Calculated properties

Within r2SCAN+rVV10, the (11-20) facet of CrMo3C2N2 (No. 156) (5.6 Å film) is found to have a work function of 4.25 eV.
Within HSE06 hybrid DFT, the (001) surface of MgIrGe (P4/nmm) (12.3 Å film) is found to have a work function of 3.32 eV.
The (11-20) surface of CrWN2 (R3m) (7.1 Å film) was studied in HISS (remark: not the ground state; doubtful: this k-mesh is coarse for a metal), where its work function equals 4.26 eV.
The (100) facet of TiTaW4 (No. 65) (6.7 Å film) was studied in r2SCAN meta-GGA, where its work function equals 4.80 eV.
The (101) facet of Sc3Co2Zn (No. 123) (11.8 Å film) was studied in r2SCAN meta-GGA, where its work function equals 3.56 eV.
The (111) facet of Ni8N (No. 225) (8.2 Å film) was studied in optPBE-vdW, where its work function equals 5.38 eV.
Within DFT-LDA, the (101) facet of Zr2Ir (No. 140) (6.4 Å film) is found to have a work function of 4.07 eV.
The (110) facet of Sc3NiZn2 (No. 123) (6.8 Å film) was studied in HSE06 hybrid DFT, where its work function equals 3.75 eV.